AlAs, v_Al–Hᵢ complex, minimum-energy configuration at every charge state by DFT-HSE06 (remark: it may have changed its form; not checked against measurements) => charge transition level ε(-1/-2) relative to the VBM at -2% biaxial strain in the (001) plane, most favorable defect orientation 1.002 eV